compound & symmetry & system & theory & remark & result \\
\hline
SrMgCu₁₀ & No. 47 & Ag(Cu) center (site 4 of 5), 1 out of 40 & PBEsol+D3(BJ) & - & mean density of states in a window of roughly ±0.4 eV centred on EF 0.340 states/eV per atom \\
Rh₄Ni & No. 12 & - & r2SCAN meta-GGA & - & mean density of states in a window of roughly ±0.4 eV centred on EF 1.304 states/eV per atom; spin polarisation near the Fermi level -8.71 %; maximum local spin moment 0.872 Bohr magnetons \\
rhombohedral perovskite LaCuO₃ & - & - & HSE06 hybrid DFT & - & mean density of states in a window of roughly ±0.4 eV centred on EF 0.183 states/eV per atom \\
Zr₂Ag₃PdSn₂ & No. 224 & - & mBEEF & - & mean density of states in a window of roughly ±0.4 eV centred on EF 0.420 states/eV per atom \\
CaPt2O4 & P42/mmc & Cu substituting for Pt, 1 in 8 & HSE03 & - & mean density of states in a window of roughly ±0.4 eV centred on EF 0.408 states/eV per atom \\
V₂AgGa & No. 11 & - & rev-vdW-DF2 & - & mean density of states in a window of roughly ±0.4 eV centred on EF 0.779 states/eV per atom \\
Fe₂GaAl & No. 225 & V(Fe)× center, 32-site supercell & r2SCAN meta-GGA & - & mean density of states in a window of roughly ±0.4 eV centred on EF 0.741 states/eV per atom; spin polarisation near the Fermi level -54.13 %; total spin moment per cell 32.16 Bohr magnetons \\
Pt₅ZnAl₂ & No. 65 & - & r2SCAN+rVV10 & - & mean density of states in a window of roughly ±0.4 eV centred on EF 0.194 states/eV per atom \\
BaZn₂Bi₂ & No. 139 & V(Ba)× center, 25-site supercell & AM05 & - & mean density of states in a window of roughly ±0.4 eV centred on EF 0.315 states/eV per atom \\
RhO2 & Pa-3 & - & WC & - & mean density of states in a window of roughly ±0.4 eV centred on EF 0.656 states/eV per atom \\
NbVMo₆ & No. 123 & Zr(Nb) center, 1 out of 4 & r2SCAN meta-GGA & - & mean density of states in a window of roughly ±0.4 eV centred on EF 0.545 states/eV per atom \\
Zr₃TaN & No. 221 & - & TM & - & mean density of states in a window of roughly ±0.4 eV centred on EF 0.667 states/eV per atom \\
Ba₅Sr₅Mg₂ & No. 12 & Na(Sr) center (13-fold site), 1 out of 15 & GGA-PBEsol & - & mean density of states in a window of roughly ±0.4 eV centred on EF 1.386 states/eV per atom \\
TiFeNiAl & F-43m & neutral Fe-on-Ti antisite, 32-atom cell & r2SCAN meta-GGA & - & mean density of states in a window of roughly ±0.4 eV centred on EF 0.453 states/eV per atom; spin polarisation near the Fermi level 40.29 %; total spin moment per cell 12 Bohr magnetons; maximum local spin moment 2.931 Bohr magnetons \\
AuInCr₄S₈ & No. 216 & In(Cr)× center, 28-site supercell & GGA-PBEsol & doubtful: the moment doesn't fit the electron count, so bands are partly filled on this k-mesh & mean density of states in a window of roughly ±0.4 eV centred on EF 0.239 states/eV per atom; spin polarisation near the Fermi level 74.68 %; total spin moment per cell 20.86 Bohr magnetons; maximum local spin moment 2.737 Bohr magnetons \\
MoCoNi₂ & No. 139 & - & BEEF-vdW & - & mean density of states in a window of roughly ±0.4 eV centred on EF 1.093 states/eV per atom \\
SrPd₄In & No. 216 & Pd(In)× center, 24-site supercell & HSE06 hybrid DFT & - & mean density of states in a window of roughly ±0.4 eV centred on EF 0.411 states/eV per atom \\
BaPdGe2 & R-3m & - & r2SCAN meta-GGA & - & mean density of states in a window of roughly ±0.4 eV centred on EF 0.317 states/eV per atom \\
MnAuZn₆ & No. 123 & - & vdW-DF-cx & - & mean density of states in a window of roughly ±0.4 eV centred on EF 0.336 states/eV per atom; maximum local spin moment 3.108 Bohr magnetons \\
FeRhCo2N & P2/m & - & GGA-PBEsol & - & mean density of states in a window of roughly ±0.4 eV centred on EF 1.045 states/eV per atom; spin polarisation near the Fermi level -31.64 %; maximum local spin moment 2.441 Bohr magnetons \\
HfPtGa₆ & No. 166 & - & r2SCAN-L & - & mean density of states in a window of roughly ±0.4 eV centred on EF 0.304 states/eV per atom \\
MgLa₃Bi₅ & No. 193 & Pb(Bi) center (8-fold site), 1 out of 20 & HSE06 hybrid DFT & - & mean density of states in a window of roughly ±0.4 eV centred on EF 0.461 states/eV per atom \\
Cd2HgMg2S4Se & Imm2 & - & GGA-PBEsol & - & mean density of states in a window of roughly ±0.4 eV centred on EF 0.169 states/eV per atom \\
Cu₂GeTe₃ & No. 8 & Sn(Ge) center, 1 out of 5 & r2SCAN meta-GGA & - & mean density of states in a window of roughly ±0.4 eV centred on EF 0.192 states/eV per atom \\